Calculated properties

Crystal, Symmetry, Theory, Energy of formation [eV per atom]
RuOF, "P41212, no. 92", DFT (r2SCAN), -1.34
SmPm2K3O6, "C2/m, no. 12", DFT (r2SCAN), -2.89
GdKFr2I6, "Fm-3m, no. 225", r²SCAN+rVV10, -1.68
In2Ba3Si2, "Immm, no. 71", DFT (r2SCAN), -0.52
FeGe4P4, "P1, no. 1", DFT (r2SCAN), -0.12
TmCeLi2Se4, "P2/m, no. 10", DFT (r2SCAN), -1.93
Li2MgHgI6, R3, r²SCAN+rVV10, -0.98
NbTl2NaSe4, "I-4, no. 82", r²SCAN+rVV10, -0.76
Rh3CoAs4, "Pm, no. 6", DFT (r2SCAN), -0.43
CaCs2Br3Cl, "Immm, no. 71", r²SCAN+rVV10, -2.30
PtW, "Amm2, no. 38", DFT (r2SCAN), -0.18
IrAgF6, "I-4m2, no. 119", DFT (r2SCAN), -1.55
FrFeSe2, C2/c, r²SCAN+rVV10, -0.94
Na6VO5Br, F-43m, DFT (r2SCAN), -2.04
SnURb2Se4, "P2/m, no. 10", r²SCAN+rVV10, -1.31
In2NiCoLa6, "P-1, no. 2", DFT (r2SCAN), -0.32
C4H7LiO2, P21/c, r²SCAN+rVV10, -0.64
Ga2Pd2Ba3, "Immm, no. 71", DFT (r2SCAN), -0.57
Pu2NaCs3I9, "C2/m, no. 12", r²SCAN+U, -1.63
Ce4LiS5, "I4/m, no. 87", DFT (r2SCAN), -2.23
Al3Ni6Mg, "P21/m, no. 11", DFT (r2SCAN), -0.44
Cs2SiBrCl5, "I4mm, no. 107", r²SCAN+rVV10, -1.80
RuNi3La2As4, "P-4m2, no. 115", DFT (r2SCAN), -0.88
AlCoZr, "Pnma, no. 62", DFT (r2SCAN), -0.48
RhK3F6, "C2/m, no. 12", DFT (r2SCAN), -2.62
La5As4O, "I4, no. 79", r²SCAN+rVV10, -2.01
PdNiSb, "P4/nmm, no. 129", DFT (r2SCAN), -0.27
Ga2Ag5Sr2, "P4/mmm, no. 123", DFT (r2SCAN), -0.20
Ga12PdPr2, "P4/nbm, no. 125", DFT (r2SCAN), -0.47
Zn11Sr, "I41/amd, no. 141", DFT (r2SCAN), -0.21
silver metaborate, "C2/c, no. 15", r²SCAN+rVV10, -1.62
CoHf6Si2, "P-62m, no. 189", DFT (r2SCAN), -0.53